DFT results

Calculations on the (100) surface of Sr2CdSb2 (space group Cmc21) (4.7 Å film) with HISS yield an EA of 3.19 eV.

Calculations on the neutral zinc vacancy (site 3 of 6) in Zn6S5Se (space group #1) (36-atom supercell) with r²SCAN yield an average outward relaxation of the first-neighbor shell around the defect of -0.018 angstrom and a max. displacement of host atoms of 0.094 angstrom.